First-principles data

* cyclo-CH$_2$CH$_2$CH$_2$CH$_2$CH$_2$CH$_2$CH$_2$CH/IrAl(110) (Al/Ir termination): r2SCAN+rVV10//rev-vdW-DF2 (remark: the same calculation in rev-vdW-DF2 missed its lab check) formation energy (against CH4(g) and H2(g)) 6.04 eV
* an adlayer of atomic N on Ni/Si-terminated NiSi(010) (axes b < a < c), 1.16 nm² cell: rev-vdW-DF2 work function (0.9 per nm²) 5.00 eV, mean Bader charge per adsorbate (0.9 per nm²) -1.89 e, work function (3.5 per nm²) 4.91 eV, mean Bader charge per adsorbate (3.5 per nm²) -1.94 e, work function (5.2 per nm²) 4.91 eV, mean Bader charge per adsorbate (5.2 per nm²) -1.94 e